r²SCAN run on Sr₂IrCu₃Ge₄ (space group No. 115) finished: occupation n_5d per Ir atom = 8.2, iridium 5d band centre (filled states only, Fermi level at zero) = -2.97 eV, occupation n_3d per Cu atom = 9.7, copper 3d band centre (filled states only, Fermi level at zero) = -3.47 eV, occupation n_4s per Ge atom = 1.6, germanium 4s band centre (filled states only, Fermi level at zero) = -8.77 eV
r²SCAN+rVV10 run on Cs₄Na₂BiAs (space group No. 187) finished: occupation n_5p per Cs atom = 6.0, centroid of the occupied Cs 5p PDOS (E_VBM = 0) = -9.68 eV, occupation n_6s per Bi atom = 1.8, centroid of the occupied Bi 6s PDOS (E_VBM = 0) = -8.94 eV, occupation n_6p per Bi atom = 4.7, centroid of the occupied Bi 6p PDOS (E_VBM = 0) = -0.37 eV
r²SCAN+U run on Cr₂NbV₃(PO₄)₆ (space group No. 1) finished: occupation n_3p per P atom = 1.0, centroid of the occupied P 3p PDOS (E_VBM = 0) = -7.45 eV, occupation n_2p per O atom = 5.0, centroid of the occupied O 2p PDOS (E_VBM = 0) = -5.28 eV
r²SCAN run on SrCa₂ZnO₄ (space group No. 63) finished: occupation n_3d per Zn atom = 9.9, centroid of the occupied Zn 3d PDOS (E_VBM = 0) = -5.00 eV, occupation n_2p per O atom = 5.4, centroid of the occupied O 2p PDOS (E_VBM = 0) = -1.35 eV
r²SCAN run on CdP₂O₆ (space group No. 61) finished: occupation n_4d per Cd atom = 10, centroid of the occupied Cd 4d PDOS (E_VBM = 0) = -5.45 eV, occupation n_3p per P atom = 1.1, centroid of the occupied P 3p PDOS (E_VBM = 0) = -5.57 eV, occupation n_2p per O atom = 5.1, centroid of the occupied O 2p PDOS (E_VBM = 0) = -2.80 eV
r²SCAN run on MgHfZrIn (space group No. 129) finished: occupation n_5p per In atom = 2.8, indium 5p band centre (filled states only, Fermi level at zero) = -2.65 eV
r²SCAN run on MnCo₆As₄ (space group No. 187) finished: occupation n_4p per As atom = 3.8, arsenic 4p band centre (filled states only, Fermi level at zero) = -5.25 eV
r²SCAN run on Pa₃Cu₂Si₄ (space group No. 12) finished: occupation n_3p per Si atom = 2.7, silicon 3p band centre (filled states only, Fermi level at zero) = -3.49 eV
r²SCAN run on V₃Cr₃Ga₂ (space group No. 25) finished: occupation n_3d per V atom = 4.0, vanadium 3d band centre (filled states only, Fermi level at zero) = -1.59 eV, occupation n_3d per Cr atom = 5.1, chromium 3d band centre (filled states only, Fermi level at zero) = -2.13 eV, occupation n_4s per Ga atom = 1.2, gallium 4s band centre (filled states only, Fermi level at zero) = -7.43 eV
r²SCAN run on Ni₃Ga₂Al₂ (space group No. 166) finished: occupation n_3d per Ni atom = 8.9, nickel 3d band centre (filled states only, Fermi level at zero) = -2.56 eV, occupation n_4s per Ga atom = 1.0, gallium 4s band centre (filled states only, Fermi level at zero) = -7.44 eV, occupation n_4p per Ga atom = 2.3, gallium 4p band centre (filled states only, Fermi level at zero) = -4.26 eV
r²SCAN run on Y₂Ru₂Sn₂C (space group No. 12) finished: occupation n_4d per Y atom = 2.0, yttrium 4d band centre (filled states only, Fermi level at zero) = -2.51 eV, occupation n_4d per Ru atom = 7.3, ruthenium 4d band centre (filled states only, Fermi level at zero) = -2.75 eV, occupation n_5s per Sn atom = 1.3, tin 5s band centre (filled states only, Fermi level at zero) = -8.06 eV
r²SCAN run on Y₂Cu₄ZnGe₃ (space group No. 115) finished: occupation n_4d per Y atom = 2.2, yttrium 4d band centre (filled states only, Fermi level at zero) = -2.52 eV, occupation n_3d per Cu atom = 9.7, copper 3d band centre (filled states only, Fermi level at zero) = -3.55 eV, occupation n_3d per Zn atom = 10, zinc 3d band centre (filled states only, Fermi level at zero) = -7.51 eV
r²SCAN+U run on CaLaFeO₄ (space group No. 107) finished: occupation n_5d per La atom = 1.2, centroid of the occupied La 5d PDOS (E_VBM = 0) = -2.93 eV, occupation n_4f per La atom = 0.2, centroid of the occupied La 4f PDOS (E_VBM = 0) = -2.13 eV, occupation n_3d per Fe atom = 5.7, centroid of the occupied Fe 3d PDOS (E_VBM = 0) = -5.52 eV
r²SCAN run on PdAu₂Sn₄ (space group No. 12) finished: occupation n_4d per Pd atom = 9.3, palladium 4d band centre (filled states only, Fermi level at zero) = -3.67 eV, occupation n_5d per Au atom = 9.6, gold 5d band centre (filled states only, Fermi level at zero) = -5.18 eV, occupation n_5s per Sn atom = 1.6, tin 5s band centre (filled states only, Fermi level at zero) = -7.12 eV
r²SCAN+U run on TlNiAlF₆ (space group No. 149) finished: occupation n_6s per Tl atom = 1.9, centroid of the occupied Tl 6s PDOS (E_VBM = 0) = -1.43 eV, occupation n_6p per Tl atom = 0.3, centroid of the occupied Tl 6p PDOS (E_VBM = 0) = -3.50 eV, occupation n_3d per Ni atom = 8.1, centroid of the occupied Ni 3d PDOS (E_VBM = 0) = -1.93 eV
r²SCAN run on YAlGe (space group No. 139) finished: occupation n_4p per Ge atom = 3.0, germanium 4p band centre (filled states only, Fermi level at zero) = -3.01 eV
r²SCAN run on Yb₂O₂Se (space group No. 164) finished: occupation n_4p per Se atom = 4.5, selenium 4p band centre (filled states only, Fermi level at zero) = -1.89 eV
r²SCAN run on La₂ScRh₃Sb₄ (space group No. 115) finished: occupation n_4d per Rh atom = 8.5, rhodium 4d band centre (filled states only, Fermi level at zero) = -2.51 eV, occupation n_5s per Sb atom = 1.5, antimony 5s band centre (filled states only, Fermi level at zero) = -10.07 eV, occupation n_5p per Sb atom = 3.4, antimony 5p band centre (filled states only, Fermi level at zero) = -3.55 eV
r²SCAN run on Sc₄GeSe₂ (space group No. 63) finished: occupation n_4p per Se atom = 4.7, selenium 4p band centre (filled states only, Fermi level at zero) = -5.18 eV
r²SCAN run on TbCuW₂O₈ (space group No. 2) finished: occupation n_2p per O atom = 4.8, centroid of the occupied O 2p PDOS (E_VBM = 0) = -4.58 eV
r²SCAN run on ZrPtAu (space group No. 107) finished: occupation n_4d per Zr atom = 3.0, zirconium 4d band centre (filled states only, Fermi level at zero) = -3.15 eV, occupation n_5d per Pt atom = 9.0, platinum 5d band centre (filled states only, Fermi level at zero) = -3.43 eV, occupation n_5d per Au atom = 9.5, gold 5d band centre (filled states only, Fermi level at zero) = -5.23 eV
r²SCAN run on Ba(OCN)I (space group No. 62) finished: occupation n_5p per Ba atom = 6.0, centroid of the occupied Ba 5p PDOS (E_VBM = 0) = -11.37 eV, occupation n_2p per C atom = 1.9, centroid of the occupied C 2p PDOS (E_VBM = 0) = -4.96 eV, occupation n_2p per O atom = 4.7, centroid of the occupied O 2p PDOS (E_VBM = 0) = -4.59 eV
r²SCAN+rVV10 run on Pt5RhSe12 (space group C2/m) finished: occupation n_5d per Pt atom = 8.4, platinum 5d band centre (filled states only, Fermi level at zero) = -4.08 eV, occupation n_4d per Rh atom = 7.9, rhodium 4d band centre (filled states only, Fermi level at zero) = -2.45 eV, occupation n_4p per Se atom = 4.3, selenium 4p band centre (filled states only, Fermi level at zero) = -3.51 eV
r²SCAN+rVV10 run on KTl₃U₂Te₆ (space group No. 12) finished: occupation n_3p per K atom = 6.0, centroid of the occupied K 3p PDOS (E_VBM = 0) = -13.61 eV, occupation n_6s per Tl atom = 1.9, centroid of the occupied Tl 6s PDOS (E_VBM = 0) = -4.79 eV, occupation n_6p per Tl atom = 1.1, occupation n_6d per U atom = 2.4